{"compound": "tetragonal Mn3Fe3Co2Ni2", "space_group": "P4mm, tetragonal", "method": "PET-OMat-S (machine-learned potential)", "energy of formation [eV per atom]": 0.0}
{"compound": "monoclinic CrPt3Se8", "space_group": "C2/m, monoclinic", "method": "BEEF-vdW", "remark": "doubtful: it includes the strain energy of another functional's geometry", "energy of formation [eV per atom]": -0.3}
{"compound": "tetragonal Y2ScInAs4", "space_group": "I-4m2, tetragonal", "method": "PET-MAD-S 1.6 (machine-learned potential)", "energy of formation [eV per atom]": -1.3}
{"compound": "Ta3TiC2Ge2", "space_group": "P3m1", "method": "rev-vdW-DF2", "remark": "doubtful: it includes the strain energy of another functional's geometry", "energy of formation [eV per atom]": -0.6}